DFT results

clean Rh(111), surface Rh atom (bonded to 9 Rh, and to Se of the adsorbate; 0.1 Å above the adsorbate-free surface's top heavy atom) beside intact adsorbed H2Se, coverage 1.01 × 10¹⁴ cm⁻² | r2SCAN+rVV10 (remark: at best metastable, as a reacted form is lower) | shortest bond length Rh-Rh: 2.70 Å | longest bond length Rh-Rh: 2.73 Å | bond length Rh-Se (to the adsorbate): 2.40 Å